First-principles data

Crystal, Space group, Method, Result
Ti6Si3N2, C2/m, r2SCAN, mean distance from Si to its 6 nearest neighbours 2.628 Å
Sn2SiGeS4Se4, P-1, HSE06+D3, mean distance from Si to its 6 nearest neighbours 2.399 Å
ordered Pt3Si0.75Ge0.25, Cm, r2SCAN, mean distance from Si to its 6 nearest neighbours 2.434 Å; mean distance from Ge to its 6 nearest neighbours 2.497 Å
Co4La2SiGeN2, Amm2, r2SCAN, mean distance from Si to its 6 nearest neighbours 2.374 Å